{"compound": "YPtSi", "space_group": "Pnma", "method": "r²SCAN", "transport spin polarization (negative if minority spins dominate) [%]": 0.0, "ω_p,min over all directions [eV]": 3.32, "highest Drude plasma frequency along any direction [eV]": 5.06, "ρ_0λ [10⁻¹⁶ Ω m²]": 17.1, "ρ × λ (best axis) [10⁻¹⁶ Ω m²]": 10.7, "product of bulk resistivity and mean free path along the least favourable axis [10⁻¹⁶ Ω m²]": 24.9}
{"compound": "D019 AlLa3", "method": "r²SCAN", "transport spin polarization (negative if minority spins dominate) [%]": 0.0}
{"compound": "PtCaSi", "space_group": "P213", "method": "r²SCAN", "transport spin polarization (negative if minority spins dominate) [%]": 0.0, "ω_p,min over all directions [eV]": 2.85, "highest Drude plasma frequency along any direction [eV]": 2.85, "ρ_0λ [10⁻¹⁶ Ω m²]": 37.7, "ρ × λ (best axis) [10⁻¹⁶ Ω m²]": 37.7, "product of bulk resistivity and mean free path along the least favourable axis [10⁻¹⁶ Ω m²]": 37.7}